Simulation summary

- ordered Hf0.125Ti0.875Si [No. 8]: PET-OMat-S (machine-learned potential) energy of formation -0.77 eV per atom